crystal; space group; method; wavenumber of the lowest-lying optical phonon at the Brillouin zone centre (negative if imaginary) [cm^-1]
hexagonal Zr₃Co₂In₃; P-62m; MACE-MPA-0 (machine-learned potential); 73.56